First-principles data

We ran mBEEF on Pt3Te2Se (R32) and found that its mean atomic volume is 20 Å3/atom.
We ran PET-OMat-S (machine-learned potential) on a neutral In-on-Mg antisite defect (In_Mg) (site 1 of 4) in Sr2Mg5In3 (P-4m2) (30-atom cell, from the pure elements) and found that its energy of formation is -0.5 eV.
We ran HSE06 on Mo substituting for Nb in GaNbO4 (P2/c) (1 in 8) and found that its lattice constant a is 4.595 angstrom, its cell parameter along the b axis is 5.557 angstrom, its c-axis lattice parameter is 4.953 angstrom, its average distance from the dopant site to its 6 nearest neighbors is 1.968 angstrom and its relative change in mean atomic volume is -0.126 %.
When In12C2PN3 (P1) is calculated with PET-MAD-S 1.6 (machine-learned potential), the formation energy from the elements is 0.3 eV per atom.
We ran r2SCAN on Ru substituting for Bi in SrBi2O6 (P-31m) (1 in 6) (remark: doubtful) and found that its largest local magnetic moment (spin contribution) is 1.672 μB.
When a Br-on-O substitution (Br_O) in RuO2 (Pa-3) (1 in 16) is calculated with HLE17, the density of states N(E) averaged over approximately E_F ± 0.4 eV is 0.571 states/eV per atom.
We ran PBEsol on a (0 0 1)-oriented Ti5Ru6Sb surface (Immm) (13.0 Å film) and found that its workfunction is 4.7 eV.
We ran PBEsol on a (1 1 0)-oriented VPdAu surface (I4mm) (13.6 Å film) (remark: doubtful) and found that its magnetic moment is 0.2 Bohr magnetons per atom.
We ran PBEsol on a (0 1 0)-oriented CuTiGe surface (Pnma) (9.5 Å film) and found that its workfunction is 4.5 eV.
When a neutral vacancy on the O sublattice (V_O) (2-fold site) in PbHfO3 (Ima2) (30-atom cell, from the pure elements) is calculated with PBEsol, the energy of formation is 5.0 eV.
When Cs4Tl2Rh2BrCl11 (P4mm) (far pair) is calculated with r2SCAN+SOC (remark: doubtful: it includes the strain energy of another functional's geometry), the E(pair) − E(isolated defects) is 0.040 eV.
We ran GAM on La4PtSeS2 (P2/m) and found that its density of states N(E) averaged over approximately E_F ± 0.4 eV is 1.197 states/eV per atom.